| compound | symmetry | case | theory | remark | result |
|---|---|---|---|---|---|
| c-diindium trioxide | - | F-F pair (Fᵢ–Fᵢ), charge -1, spin 1/2, about C1 symmetry, nucleus: F with 2 In at 2.12 to 2.16 Å and 1 O at 2.31 Å, part of the defect, 2.31 Å from the atom with the most spin | PBEsol on HSE06 geometries | in a test radical the isotropic part was over 25% off the all-electron value | isotropic part of the fluorine-19 hyperfine coupling 44.1 MHz; axial component b of the fluorine-19 hyperfine interaction (A∥ = a_iso + 2b) 156 MHz |
| CoH₂ + Cl⁻ channel of DEA to gaseous CoH₂Cl | - | - | ωB97M-V//ωB97X-D3(BJ) | not checked against measurements; unsure, as CCSD(T) disagrees; a ground state's spin is unsure; a species has a lower, rearranged form | 0 K thermochemical threshold energy -1.31 eV |
| amorphous indium gallium zinc oxide with an atomic ratio of In:Ga:Zn = 4:1:1 | - | O atom (bonded to 2 In, 1 Ga and 1 Zn; 2.55 Å from the defect) at an O vacancy holding two H (charge 0; as two H on metals; the missing O was bonded to 3 In and 1 Ga; nearest metals In at 2.2 Å, In at 2.2 Å, In at 2.2 Å, Ga at 2.3 Å and In at 3.1 Å) | r²SCAN | such values missed their lab check; a learned potential made the glass | ¹⁷O NMR quadrupolar coupling parameter C_Q 4.35 MHz; electric field gradient asymmetry parameter 0.35 |
| InGaZnO4 | P2/m | vacancy of In, Ga and Zn ordered in rows, charge -3, on the In site with 6 O at 2.15 to 2.21 Å, atom: Zn with 5 O at 1.88 to 2.39 Å, 3.5 Å from the defect | HSE06 ΔSCF on r2SCAN geometries | such values missed their lab check, which had only other elements | Zn 2p core-level shift relative to the perfect crystal -0.93 eV |
| Ru(0001) fully covered with fcc-site H | - | C atom (in C4HF6; bonded to F and 2 C) of reacted hexafluorobutadiene (turned into C4HF6 (with H from the slab, on Ru)), adsorbed at an areal density of 0.99/nm² | r2SCAN on r2SCAN+rVV10 geometries | other products may be lower | ground-state QTAIM charge of C 0.73 e; net Bader charge of the core-ionized carbon atom, core-hole charge included -0.50 e; extra electrons in the adsorbate's Bader volumes with the core hole relative to the ground state (overestimate of charge transfer) 0.56 |
| the gas-phase reaction AlMe2(OiPr) + NH3 → AlMe(NH2)(OiPr) + CH4 | - | - | transition-state theory on PBE0-D3(BJ) | not checked against measurements; the barrier from the reactants' complex may be much higher | base-10 logarithm of the per-molecule reaction rate in s⁻¹ at 200 °C and p(co-reactant) = 100 Pa 0.3; base-10 logarithm of the per-molecule reaction rate in s⁻¹ at 300 °C and p(co-reactant) = 100 Pa 0.7; base-10 logarithm of the per-molecule reaction rate in s⁻¹ at 400 °C and p(co-reactant) = 100 Pa 1.0 |
| beta-Ga2O3 | C2/m | N on O's site, charge -1, on the O site with 4 Ga at 1.87 to 2.07 Å, atom: O with 4 Ga at 1.84 to 2.15 Å, 2.7 Å from the defect | PBEsol ΔSCF on r2SCAN geometries | such values missed their lab check | O 1s XPS chemical shift vs. the equivalent site in the defect-free crystal -0.66 eV; ΔE_B(O 1s) relative to the perfect-crystal O site average -0.55 eV |
| B at the coincidence-site interface formed by Rh(111) and wurtzite-type AlN(000-1) with N termination | - | one solute atom per 0.75 nm², with AlN strained -0.1% and -0.1% to fit a 4:3 surface-cell match at 30° rotation | r²SCAN | not checked against measurements; an idealized interface, with no sites tried inside the AlN | E_FS^seg, bulk Rh interstitial site to Rh fracture surface (negative if bound) -0.33 eV |
| a-Si₂N₂O with coverages of 1.7 nm⁻² for NH₂, 3.4 nm⁻² for OH and 3.4 nm⁻² for NH | - | etch step (*NH)2(*O)Si(OH) + HF(g) + HF(g) → (*NH)2(*O)SiF + HF(g) + H2O(g) (HF replacing OH, with a second HF as the proton's relay), cleavage of the 1.62 Å bond of the Si initially coordinated by O at 1.62 and 1.66 Å and N at 1.70 and 1.73 Å, cell area 1.18 nm² | HSE06-D3(BJ)//r2SCAN+rVV10 | its edge-sharing tetrahedra may be unusually reactive; one patch of a glass that a learned potential made; one site of one small amorphous model; the surface is metastable, as it has a lower form | calculated electronic band gap of the thin slab model at the end of the step, including surface states, with any evolved gas removed 5.19 eV; highest occupied energy level of the slab relative to vacuum after the reaction step and removal of any gaseous product -6.20 eV; lowest unoccupied energy level of the slab relative to vacuum after the reaction step and removal of any gaseous product -1.01 eV |
| gaseous C2H5 | - | name: ethyl radical | ωB97X-D3(BJ) | - | net charge on the CH₂ group from Hirshfeld population analysis -0.02 e; net charge on the CH₃ group from Hirshfeld population analysis 0.02 e; Hirshfeld N_α − N_β for the CH₂ group 0.85; Hirshfeld N_α − N_β for the CH₃ group 0.15 |
| gaseous GaMe2⁺ | - | singlet, cation of: dimethylgallium | ωB97X-D3(BJ) | - | distance from the gallium centre to a ligand carbon atom 1.904 Å; C–Ga–C valence angle 180 deg |
| an isolated pair of neutral Na and La atoms | - | lowest electronic state found | scalar-relativistic r2SCAN | - | gap from the lowest to the next electron configuration found with the atoms 1.2 Å apart 0.14 eV; gap from the lowest to the next electron configuration found with the atoms 1.3 Å apart 0.17 eV; gap from the lowest to the next electron configuration found with the atoms 1.4 Å apart 0.02 eV; gap from the lowest to the next electron configuration found with the atoms 1.5 Å apart 0.10 eV; gap from the lowest to the next electron configuration found with the atoms 1.6 Å apart 0.02 eV; gap from the lowest to the next electron configuration found with the atoms 1.8 Å apart 0.07 eV |
| the gas-phase dissociation SbO2(OH)⁺ → SbO(OH) + O⁺ | - | - | ωB97M-V//ωB97X-D3(BJ) | not checked against measurements | fragmentation energy at 0 K 5.00 eV |
| α-Al₂O₃(0001) hydroxylated to 15.3 bridge-bonded OH per nm² | - | ordered monolayer of the aminosilane C16H21NSi (O-H* + R-SiMe2(NMe2) → O-SiMe2R* + HNMe2, R = biphenyl-4-yl), coverage 2.04 molecules nm⁻², 2 per surface cell | rev-vdW-DF2 | this kind of calculation missed its lab check; such changes were mostly too negative | WF shift vs. uncoated substrate (flat-band vacuum-level step) 0.47 eV |
| β-Si3N4 | P63/m | C on Si's site next to P on Si's site, charge 0, spin 1/2, about C1 symmetry, nucleus: Si with 4 N at 1.72 to 1.76 Å, 2.73 Å from the atom with the most spin | DD-PBE0 on HSE06 geometries | - | N↑ − N↓ in the atom's Voronoi cell 0.014 electrons |
| Mo(OH)* dissociation to Mo* + OH* over the Si-terminated tetragonal MoSi₂(112) slab | - | - | harmonic transition-state theory on RPBE//rev-vdW-DF2 | the saddle is mainly another motion than the bond's breaking | 200 °C forward rate constant, log10(k/s⁻¹) -3.4; 300 °C forward rate constant, log10(k/s⁻¹) -0.7; 400 °C forward rate constant, log10(k/s⁻¹) 1.2; 300 °C reverse rate constant per site at unit coverages, log10(k/s⁻¹) 1.6 |
| H2O2 adsorbed on bare cubic TaN(100), distorted | - | coverage 0.65 per nm², reacted: split into 2 × OH (on Ta), 1 O-O bond opened | RPBE | the same calculation in r2SCAN+rVV10 missed its lab check; the thin slab distorts; the surface is metastable, as it has a lower form; other products may be lower | reactive adsorption energy from the gas (negative if exothermic) -6.03 eV |
| Ag1 Sb2 Y1 | P4/nmm, no. 129 | r2SCAN lattice parameters and atomic positions | r2SCAN with spin–orbit coupling | - | average Fermi velocity 9.23 ×10⁵ m/s |
| bare Cu(111) | - | (cyclopentadienyl)tris(dimethylamido)hafnium adsorbed on a full inhibitor layer of methanesulfonic acid (bound by MeSO3H → CH3SO3* + ½ H2; 5.4 per nm²), 1.48 nm² cell | rev-vdW-DF2//r2SCAN+rVV10 | not checked against measurements; the reference layer relaxed to a lower form | molecular adsorption energy (negative if bound) -0.63 eV |
| Zr-doped wurtzite AlN with Zr on 6.25% of cation sites and charge-compensating vacancies on 2.08% of cation sites | - | (0001) epitaxial film, 0% biaxial strain, alloy modeled by one Al₄₄Zr₃N₄₈ SQS | LDA | the same calculation in r2SCAN+rVV10 missed its lab check | kt2 (electromechanical coupling) 13.2 % |
| CH₃CO* → CH₃C* + O* on the Al-terminated RuAl(100) surface | - | - | harmonic transition-state theory on rev-vdW-DF2 | this method missed its lab check on barriers | 200 °C forward rate constant, log10(k/s⁻¹) 5.6; 300 °C forward rate constant, log10(k/s⁻¹) 6.8; 400 °C forward rate constant, log10(k/s⁻¹) 7.6; 300 °C reverse rate constant per site at unit coverages, log10(k/s⁻¹) 8.2 |
| hydroxylated monoclinic ZrO2(-111), with 4.5 bridging OH per nm² | - | reaction Ru(tmm)(CO)3 → RuC7H6O3* (in which its C bonds to the surface's O; Ru(tmm)(CO)3 = tricarbonyl(trimethylenemethane)ruthenium), 1.33 nm² cell, gas at 10 Pa | transition-state theory on ωB97M-V//r2SCAN+rVV10 | r2SCAN+rVV10 missed its lab check on sticking probabilities; the product can fall back, so it assumes a further step that takes 1 s; with estimated vibrations | log10 of the net rate per site in s⁻¹ at 150 °C, ignoring competing reactions -8.0; log10 of the net rate per site in s⁻¹ at 250 °C, ignoring competing reactions -9.2; log10 of the net rate per site in s⁻¹ at 350 °C, ignoring competing reactions -9.9; log10 of the net rate per site in s⁻¹ at 450 °C, ignoring competing reactions -10.5 |
| Al-terminated D022 Al3Ti(101) with a flat, clean surface | - | cut with its top layer 0.87 Å above the next (Al) layer, termination variant 1, primitive surface cell | PBEsol + Boltzmann transport | the same calculation in r2SCAN missed its lab check on pure metals | 1 - p (0 for a specular surface) 0.353; surface-scattering contribution to the resistivity–thickness product per surface, thick-film limit, averaged over current directions 10.78 μΩ cm nm; resistivity increase due to surface scattering times film thickness, per surface, for thick films carrying current along [010] 10.16 μΩ cm nm; resistivity increase due to surface scattering times film thickness, per surface, for thick films carrying current along [10-1] 11.41 μΩ cm nm; non-specularity 1 − p of electron scattering, unrelaxed geometry (0 if specular) 0.385; resistivity increase due to surface scattering times film thickness, per surface, for thick films with specularity set to zero 30.57 μΩ cm nm |
| gaseous RuF2(OH) | - | name: difluoro(hydroxo)ruthenium | ωB97M-V//ωB97X-D3(BJ) | - | Ru 4d contribution to the hole orbital after ionisation without geometry relaxation 47 %; O 2p contribution to the hole orbital after ionisation without geometry relaxation 35 %; F 2p contribution to the hole orbital after ionisation without geometry relaxation 16 %; r_rms (ionized orbital, vertical ionization) 1.4 Å |